[DFT (r2SCAN)] rock-salt tin telluride (space group Fm3̄m, no. 225), titanium-on-tin substitution (TiSn), 1/16 substitution: ΔE_sub = -0.13 eV
[mBEEF] tetragonal barium tungstate, rhenium-on-tungsten substitution (ReW), 1/4 substitution (remark: doubtful: it includes the strain energy of another functional's geometry): ΔE_sub = 3.67 eV